Simulation summary

According to vdW-DF2, Sn₃Ge₆Si₁₄P [P1] (close dopant pair) has a computed energy gap between occupied and unoccupied states of 0.116 eV.
According to PBEsol, a Pb-on-Al substitution in ordered In₀.₅Al₀.₅B₂N₃ [P3m1] (substitution level 1/4) has a computed energy gap between occupied and unoccupied states of 0.000 eV.
According to LDA, a neutral vacancy on the W sublattice (site 3 of 3) in ordered W₀.₇₅Mo₀.₂₅Se₁.₇₅Te₀.₂₅ [Pm] (24-atom supercell) has a computed energy gap between occupied and unoccupied states of 0.000 eV.
At the LDA level, a Pd-on-Zr substitution in ZrTe₅ [Cmcm] (substitution level 1/6) shows a computed energy gap between occupied and unoccupied states of 0.064 eV.
At the vdW-DF3-opt2 level, Zn₂HgSeTe₂ [Pm] shows a computed energy gap between occupied and unoccupied states of 0.000 eV.
At the HSE06 level, Ga₃In₃As₄Sb₂ [Pm] shows a computed energy gap between occupied and unoccupied states of 0.108 eV.
According to vdW-DF-cx, a Co-on-Ni substitution in O1-NiO₂ (substitution level 1/9) has a computed energy gap between occupied and unoccupied states of 0.021 eV.
At the HSE06 level, a neutral vacancy on the Ga sublattice (site 4 of 5) in Al₂Ga₅Sb₇ [R3m] (42-atom supercell) (remark: doubtful: a hybrid seldom loses a moment, so this one has probably kept a false state from its start) shows a computed energy gap between occupied and unoccupied states of 0.000 eV, a net magnetic moment of the simulation cell (spin only) of 0.000 μB and a maximum local spin moment of 0.000 μB.